Computed values

| Formula | Case | Theory | Remark | Result |
|---|---|---|---|---|
| β-Si3N4(0001) termination carrying 6.0 NH2 + 6.0 NH per nm² | N atom (in a molecule with no bond to the surface; bonded to H, N and C; donating an H bond to N) of intact adsorbed benzotriazole, θ = 0.67 nm⁻² | HSE06 ΔSCF on r2SCAN+rVV10 geometries | not checked against measurements | core-level N 1s binding-energy shift (relative to N bonded to H, C and N in gaseous benzotriazole) -2.24 eV |
| amorphous InGaZnO4 with 6.9 OH per nm² | N atom (in C8H19N2OW; bonded to C and W, and to Ga of the surface) of the adsorbed product of the step O-W(NtBu)2(NMe2)* + H2O → O-W(NtBu)2(OH)* + HNMe2 (earlier: W(NtBu)2(NMe2)2 binds at O-H and loses NMe2 as HNMe2), coverage 0.86 per nm² | PBEsol ΔSCF on r2SCAN+rVV10 geometries | not checked against measurements; one small patch, and a learned potential made the glass; the surface is metastable, as it has a lower form; the product may have lower forms | core-level N 1s binding-energy shift (relative to N bonded to C and W in gaseous W(NtBu)2(NMe2)2) -0.02 eV |
| F/a-SiO2 at 4.1 F atoms nm⁻² | N atom (bonded to 2 C, and to Si of the surface) of intact adsorbed 1,2,4-triazole, θ = 0.69 nm⁻² | HSE06 ΔSCF on r2SCAN+rVV10 geometries | not checked against measurements; one small patch, and a learned potential made the glass; the surface is metastable, as it has a lower form | core-level N 1s binding-energy shift (relative to N bonded to 2 C in gaseous triazole) 1.48 eV |
| hydroxylated (-111) facet of m-HfO2 bearing 2.3 terminal and 2.3 bridging OH groups plus 2.3 adsorbed H2O per nm² | N atom (in C6H19HfN3; bonded to H, 2 C and Hf; donating an H bond to O) of reacted Hf(NMe2)4 (split into C6H19HfN3 (with H from the slab, on Hf and O) and C2H7N (with H from the slab, with no bond to the surface)), θ = 0.76 nm⁻² | r2SCAN ΔSCF on r2SCAN+rVV10 geometries | not checked against measurements; other products may be lower | N 1s binding energy shift relative to N bonded to 2 C and one Hf in gas-phase TDMAH 1.93 eV; initial-state N 1s CLS vs N bonded to 2 C and Hf in Hf(NMe2)4(g) 2.32 eV; screening contribution ΔE_scr to the N 1s XPS shift from N with 2 C and one Hf as nearest neighbours in Hf(NMe2)4 vapour -0.39 eV |
| clean AlN(10-10) | N atom (bonded to N and O) of intact adsorbed N2O, θ = 1.08 nm⁻² | HSE06 ΔSCF on r2SCAN+rVV10 geometries | not checked against measurements; less sure, as electrons probably drifted into a level that the hole pulls down | core-level N 1s binding-energy shift (relative to N bonded to N and O in gaseous N2O) -7.13 eV |
| pseudomorphic Al0.25Ga0.75N/GaN(0001) | N atom (bonded to 4 Ga at 1.92 to 1.97 Å; 3.2 Å from the defect's centre; 3.5 Å into the GaN from the interface at the N face (000-1) of GaN) at an N vacancy (charge -1; 3.6 Å into the GaN from the interface at the N face (000-1) of GaN) in a stack | HSE06 ΔSCF | atoms' shifts narrowly missed their lab check; one small model of the interface; the alloy is an ordered stand-in | N 1s binding energy shift with respect to the same atom without the defect -0.63 eV |
| sinoite (disilicon dinitride oxide) | germanium-on-silicon substitution, charge -2, atom: N with 2 Si at 1.68 Å and 1 Ge at 2.04 Å, 1.8 Å from the defect | HSE06 ΔSCF on r2SCAN geometries | such values missed their lab check; metastable, as the same atoms form a lower defect | N 1s core-level shift relative to the perfect crystal -2.59 eV |
| pristine p(2×2)-reconstructed Ge(100) with buckled dimers | N atom (bonded to 2 C and Sn; one of 2 alike) of intact adsorbed Sn(NMe2)4, θ = 0.78 nm⁻² | HSE06 ΔSCF on r2SCAN+rVV10 geometries | not checked against measurements; at best metastable, as a reacted form is lower; less sure, as electrons probably drifted into a level that the hole pulls down | N 1s core-level shift relative to N bonded to 2 C and Sn in gas-phase Sn(NMe2)4 -0.07 eV |
| hydroxylated (-111) surface of monoclinic ZrO2 with 4.5 bridging OH groups per nm² | N atom (bonded to H, C and N; donating an H bond to O) of intact adsorbed 1,2,4-triazole, θ = 0.75 nm⁻² | r2SCAN ΔSCF on r2SCAN+rVV10 geometries | not checked against measurements | core-level N 1s binding-energy shift (relative to N bonded to H, C and N in gaseous triazole) -1.42 eV; initial-state part of the N 1s shift (relative to N bonded to H, C and N in gaseous triazole) 0.01 eV; final-state (screening) part of the N 1s shift (relative to N bonded to H, C and N in gaseous triazole) -1.43 eV |
| Si3N4 on the polar faces of GaN | N atom (bonded to 2 Si at 1.74 to 1.75 Å and 1 Ga at 1.97 Å; 0.0 Å from the defect's centre; 1.3 Å into the amorphous Si3N4 from the interface at the Ga face (0001) of GaN) at an N dangling bond (backed by two Si and one Ga) (charge 0; spin moment 1 μB; 1.3 Å into the amorphous Si3N4 from the interface at the Ga face (0001) of GaN) in a stack | r2SCAN ΔSCF on HSE06 geometries | atoms' shifts narrowly missed their lab check; one small model of the interface; the mean of any spin-split line; the carrier is trapped on other atoms nearby | N 1s binding energy shift with respect to the same atom without the defect -1.77 eV |
| bare (110)-oriented surface of rutile-structured TiO2 | N atom (in C6H18HfN3; bonded to 2 C and Hf, and to Ti of the surface; one of 2 alike) of reacted Hf(NMe2)4 (split into C6H18HfN3 (on O and Ti) and C2H6N (on Ti)), θ = 0.87 nm⁻² | HSE06 ΔSCF on r2SCAN+rVV10 geometries | not checked against measurements; other products may be lower | N 1s binding energy shift relative to N bonded to 2 C and one Hf in gas-phase TDMAH 1.03 eV |
| Si3N4 on the polar faces of Al0.25Ga0.75N | N atom (bonded to 1 H at 1.00 Å and 2 Si at 1.67 to 1.73 Å; bonded to the added H; 3.9 Å into the amorphous Si3N4 from the interface at the N face (000-1) of Al0.25Ga0.75N) at interstitial H (charge +1; 4.7 Å into the amorphous Si3N4 from the interface at the N face (000-1) of Al0.25Ga0.75N) in a stack | r2SCAN ΔSCF on HSE06 geometries | atoms' shifts narrowly missed their lab check; one small model of the interface | N 1s binding energy shift with respect to the same atom without the defect 0.79 eV |